Task: estimate the scalar-relativistic r²SCAN result for an isolated pair of neutral P and Nb atoms (lowest electronic state found, classical scattering by the repulsive part of the potential, Nb striking P at rest, by laboratory energy) (remark: not checked against measurements).
Answer: nuclear stopping cross section at 400 eV 576 eV Å², nuclear stopping cross section at 1200 eV 1050 eV Å², nuclear stopping cross section at 4000 eV 1690 eV Å² and nuclear stopping cross section at 11999 eV 2440 eV Å²

Q: What does LAK on r²SCAN geometries give for an In atom (bonded to 5 O at 2.01 to 2.23 Å) in a-In–Ga–Zn–O with cation ratio In:Ga:Zn = 1:2:1 (defect-free, quenched sample 4) (remark: such values missed their lab check, which had only other elements; a learned potential made the glass)?
A: The quadrupole coupling constant C_Q of ¹¹⁵In is -265 MHz.